First-principles data

Compound; System; Method; Remark; Result
wurtzite Ga0.67Sc0.33N(0001) capacitor with short-circuited Al(111) electrodes; 8 cation planes thick, ordered alloy with zigzag chains of the rarer cation, fcc Al strained to fit the film, single domain, planes counted from the interface that the polarization points away from; r2SCAN+rVV10; "not checked against measurements; an electrode reconstructed; an interface reacted"; "mean Bader charge per cation in cation plane 7 1.70 e; mean Bader charge per cation in cation plane 8 1.31 e"
a shorted capacitor of wurtzite AlN (0001) between Pt(110) electrodes; 8 cation planes thick, fcc Pt strained to fit the film, abrupt single-domain model, planes counted from the interface that the polarization points away from; r2SCAN+rVV10; "not checked against measurements; an electrode reconstructed"; "mean Bader charge per cation in cation plane 7 2.40 e; mean Bader charge per cation in cation plane 8 2.35 e"
orthorhombic (Pca2_1) Hf0.5Zr0.5O2(001) ferroelectric capacitor with Mo(110) electrodes at zero bias; 8 cation planes thick, ordered alloy, bcc Mo strained to fit the film, abrupt single-domain model, polarization counted from cubic fluorite, with 1/2 H added for each outermost cation at its top interface, polarized toward the top interface, planes counted from the interface that the polarization points away from; r2SCAN+rVV10; not checked against measurements; "mean Bader charge per cation in cation plane 7 2.66 e; mean Bader charge per cation in cation plane 8 2.36 e"
(0001)-oriented wurtzite-type Al0.67Sc0.33N between Re(0001) electrodes at zero bias; 8 cation planes thick, ordered alloy with zigzag chains of the rarer cation, hcp Re strained to fit the film, abrupt single-domain model, planes counted from the interface that the polarization points away from; r2SCAN+rVV10; not checked against measurements; "mean Bader charge per cation in cation plane 7 2.22 e; mean Bader charge per cation in cation plane 8 2.12 e"
a shorted capacitor of wurtzite Al0.67Sc0.33N (0001) between Pt(110) electrodes; 8 cation planes thick, ordered alloy with zigzag chains of the rarer cation, fcc Pt strained to fit the film, abrupt single-domain model, planes counted from the interface that the polarization points away from; r2SCAN+rVV10; "not checked against measurements; the electrode is strained by up to 6.5%"; "mean Bader charge per cation in cation plane 7 2.23 e; mean Bader charge per cation in cation plane 8 2.19 e"
shorted metal-ferroelectric-metal structure of Pca2_1 Hf0.5Zr0.5O2(001) with Ti-terminated TiN(111) as top and bottom electrodes; 8 cation planes thick, ordered alloy, rock-salt TiN strained to fit the film, abrupt single-domain model, polarization counted from cubic fluorite, with 1/6 O added for each outermost cation at its top interface, polarized away from the top interface, planes counted from the interface that the polarization points away from; r2SCAN+rVV10; "not checked against measurements; the film became distorted at an interface"; "mean Bader charge per cation in cation plane 7 2.53 e; mean Bader charge per cation in cation plane 8 1.96 e"
short-circuited thin-film capacitor of (001)-oriented P4mm PbZr0.5Ti0.5O3 contacted by the RuO2 planes of two SrRuO3(001) electrodes; 17 cation planes thick, ending in PbO, ordered alloy, cubic perovskite SrRuO3 strained to fit the film, abrupt single-domain model, planes counted from the interface that the polarization points away from; r2SCAN+rVV10; not checked against measurements; "mean Bader charge per cation in cation plane 7 1.40 e; mean Bader charge per cation in cation plane 8 2.46 e; mean Bader charge per cation in cation plane 9 1.40 e; mean Bader charge per cation in cation plane 10 2.46 e; mean Bader charge per cation in cation plane 11 1.40 e; mean Bader charge per cation in cation plane 12 2.46 e"
a shorted capacitor of wurtzite Al0.67Sc0.33N (0001) between Mo(110) electrodes; 8 cation planes thick, ordered alloy with zigzag chains of the rarer cation, bcc Mo strained to fit the film, abrupt single-domain model, with 2/3 N added for each outermost cation at its top interface, polarized toward the top interface, planes counted from the interface that the polarization points away from; r2SCAN+rVV10; not checked against measurements; "mean Bader charge per cation in cation plane 7 2.23 e; mean Bader charge per cation in cation plane 8 2.21 e"
short-circuited thin-film capacitor of (001)-oriented P4mm BaTiO3 contacted by the SrO planes of two SrRuO3(001) electrodes; 17 cation planes thick, ending in TiO2, cubic perovskite SrRuO3 strained to fit the film, abrupt single-domain model, planes counted from the interface that the polarization points away from; r2SCAN+rVV10; not checked against measurements; "mean Bader charge per cation in cation plane 7 2.30 e; mean Bader charge per cation in cation plane 8 1.56 e; mean Bader charge per cation in cation plane 9 2.30 e; mean Bader charge per cation in cation plane 10 1.56 e; mean Bader charge per cation in cation plane 11 2.30 e; mean Bader charge per cation in cation plane 12 1.56 e"
orthorhombic (Pca2_1) Hf0.5Zr0.5O2(001) ferroelectric capacitor with W(110) electrodes at zero bias; 8 cation planes thick, ordered alloy, bcc W strained to fit the film, abrupt single-domain model, polarization counted from cubic fluorite, with 1/2 O removed for each outermost cation at its top interface, polarized away from the top interface, planes counted from the interface that the polarization points away from; r2SCAN+rVV10; not checked against measurements; "mean Bader charge per cation in cation plane 7 2.66 e; mean Bader charge per cation in cation plane 8 2.28 e"
wurtzite AlN(0001) capacitor with short-circuited Al(110) electrodes; 8 cation layers thick, fcc Al strained to match the film, abrupt interfaces, single domain, layers numbered along the polarization direction; r2SCAN+rVV10; not checked against measurements; "mean Bader charge per cation in cation plane 7 2.39 e; mean Bader charge per cation in cation plane 8 2.15 e"
shorted metal-ferroelectric-metal structure of Pca2_1 HfO2(001) with N-terminated TaN(111) as top and bottom electrodes; slab spanning 8 cation planes, NaCl-structure TaN constrained to the film's in-plane lattice, one domain, abrupt interfaces, P referenced to cubic fluorite and directed away from the interface where plane numbering starts; r2SCAN+rVV10; "not checked against measurements; an electrode reconstructed"; "mean Bader charge per cation in cation plane 7 2.65 e; mean Bader charge per cation in cation plane 8 2.55 e"
metal–ferroelectric–metal stack (P4mm PbTiO3 (001) film, TiN (001) electrodes, short-circuited); 17 cation planes thick, ending in TiO2, rock-salt TiN strained to fit the film, abrupt single-domain model, planes counted from the interface that the polarization points away from; r2SCAN+rVV10; "not checked against measurements; the electrode is strained by up to 8.1%"; "mean Bader charge per cation in cation plane 7 2.29 e; mean Bader charge per cation in cation plane 8 1.43 e; mean Bader charge per cation in cation plane 9 2.28 e; mean Bader charge per cation in cation plane 10 1.43 e; mean Bader charge per cation in cation plane 11 2.28 e; mean Bader charge per cation in cation plane 12 1.43 e"
short-circuited thin-film capacitor of (001)-oriented P4mm PbZr0.5Ti0.5O3 contacted by the MoO2 planes of two SrMoO3(001) electrodes; 17 cation planes thick, ending in PbO, ordered alloy, cubic perovskite SrMoO3 strained to fit the film, abrupt single-domain model, planes counted from the interface that the polarization points away from; r2SCAN+rVV10; not checked against measurements; "mean Bader charge per cation in cation plane 7 1.40 e; mean Bader charge per cation in cation plane 8 2.46 e; mean Bader charge per cation in cation plane 9 1.40 e; mean Bader charge per cation in cation plane 10 2.46 e; mean Bader charge per cation in cation plane 11 1.40 e; mean Bader charge per cation in cation plane 12 2.46 e"
shorted metal-ferroelectric-metal structure of Pca2_1 Hf0.5Zr0.5O2(001) with O-terminated IrO2(100) as top and bottom electrodes; 8 cation planes thick, ordered alloy, rutile IrO2 strained to fit the film, abrupt single-domain model, polarization counted from cubic fluorite, polarized from bottom to top, with one O moved from the film's outermost layer into the electrode at the bottom interface, one per 79 Å², neutral cell, planes counted from the interface that the polarization points away from; r2SCAN+rVV10; "not checked against measurements; the defect is spread over several sites; the film became distorted at an interface"; "mean Bader charge per cation in cation plane 7 2.66 e; mean Bader charge per cation in cation plane 8 2.63 e"
a shorted capacitor of tetragonal (P4mm) KNbO3 (001) between Pd(001) electrodes; 16 cation planes thick, ending in NbO2 below and KO above, fcc Pd strained to fit the film, abrupt single-domain model, polarized toward the top interface, reached by spontaneous reversal from the opposite polarity, planes counted from the interface that the polarization points away from; r2SCAN+rVV10; not checked against measurements; "mean Bader charge per cation in cation plane 7 2.84 e; mean Bader charge per cation in cation plane 8 0.83 e; mean Bader charge per cation in cation plane 9 2.84 e; mean Bader charge per cation in cation plane 10 0.83 e; mean Bader charge per cation in cation plane 11 2.84 e; mean Bader charge per cation in cation plane 12 0.83 e"
short-circuited Pt(001)/PbTiO3(001)/Pt(001) capacitor with a tetragonal P4mm film; 16 cation planes thick, ending in TiO2 below and PbO above, fcc Pt strained to fit the film, abrupt single-domain model, polarized away from the top interface, planes counted from the interface that the polarization points away from; r2SCAN+rVV10; not checked against measurements; "mean Bader charge per cation in cation plane 7 1.43 e; mean Bader charge per cation in cation plane 8 2.30 e; mean Bader charge per cation in cation plane 9 1.43 e; mean Bader charge per cation in cation plane 10 2.30 e; mean Bader charge per cation in cation plane 11 1.43 e; mean Bader charge per cation in cation plane 12 2.30 e"
short-circuited capacitor of tetragonal P4mm BaTiO3(001) with Ni-terminated NiAl(001) electrodes; 16 cation planes thick, ending in TiO2 below and BaO above, CsCl-type NiAl strained to fit the film, abrupt single-domain model, polarized toward the top interface, planes counted from the interface that the polarization points away from; r2SCAN+rVV10; not checked against measurements; "mean Bader charge per cation in cation plane 7 2.29 e; mean Bader charge per cation in cation plane 8 1.56 e; mean Bader charge per cation in cation plane 9 2.29 e; mean Bader charge per cation in cation plane 10 1.56 e; mean Bader charge per cation in cation plane 11 2.29 e; mean Bader charge per cation in cation plane 12 1.56 e"
wurtzite-type Al0.75Sc0.25N(0001) capacitor with N-terminated ZrN(111) electrodes at zero bias; 8 cation planes thick, ordered alloy with zigzag chains of the rarer cation, rock-salt ZrN strained to fit the film, single domain, planes counted from the interface that the polarization points away from; r2SCAN+rVV10; "not checked against measurements; an electrode reconstructed; an interface reacted"; "mean Bader charge per cation in cation plane 7 2.26 e; mean Bader charge per cation in cation plane 8 2.27 e"
slab of Pca2_1 Hf0.5Zr0.5O2(001) in contact on both sides with the Si face of short-circuited CoSi2(001) electrodes; 8 cation planes thick, ordered alloy, fluorite-type CoSi2 strained to fit the film, abrupt single-domain model, polarization counted from cubic fluorite, planes counted from the interface that the polarization points away from; r2SCAN+rVV10; "not checked against measurements; the electrode is strained by up to 5.1%"; "mean Bader charge per cation in cation plane 7 2.66 e; mean Bader charge per cation in cation plane 8 2.30 e"
wurtzite-type Al0.67Sc0.33N(0001) capacitor with Si-terminated NiSi2(111) electrodes at zero bias; 8 cation planes thick, ordered alloy with zigzag chains of the rarer cation, fluorite-type NiSi2 strained to fit the film, abrupt single-domain model, polarized from bottom to top, with one N vacancy in the outermost layer at the bottom interface, one per 83 Å², neutral cell, planes counted from the interface that the polarization points away from; r2SCAN+rVV10; not checked against measurements; "mean Bader charge per cation in cation plane 7 2.23 e; mean Bader charge per cation in cation plane 8 2.16 e"